CoIrSi (space group Pnma), 193Ir Mössbauer spectrum by r2SCAN → quadrupolar splitting for Ir 1.32 mm/s, V$_{zz}$ at the Ir nucleus 8.28 ×10²¹ V/m², η$_Q$(Ir) 0.44
K$_2$Hg$_2$CdSe$_4$ (space group C2/m) by r²SCAN+rVV10 → abs(C$_Q$) for Hg 243 MHz, highest nuclear quadrupole resonance frequency of mercury 126 MHz
KSr$_2$OsO$_5$ (space group Immm), 189Os Mössbauer spectrum by r2SCAN → Os Mössbauer quadrupole coupling constant e²qQ 10.81 mm/s, V$_{zz}$ at the Os nucleus 15.2 ×10²¹ V/m², η$_Q$(Os) 0.56
Ba$_6$AuAs (space group P-31c), 197Au Mössbauer spectrum by r2SCAN → quadrupolar splitting for Au -0.20 mm/s, V$_{zz}$ at the Au nucleus -1.88 ×10²¹ V/m², η$_Q$(Au) 0.00